DFT results

## tetragonal AlRh<sub>2</sub>Ta in I4/mmm, No. 139, (100) surface, 8.1 Å thin film
LDA results
remark: doubtful: it includes the strain energy of another functional's geometry
surface energy: 2.67 J/m²

## BaCaPb in P4/nmm, (001) surface, 8.4 Å film
GGA-PBEsol results
surface energy: 0.37 J/m²